Simulation summary

PBEsol run on MnPt3 [#194], (0001) surface plane, slab thickness = 6.7 Å (remark: doubtful) finished: spin polarization around the Fermi energy = -0.78 %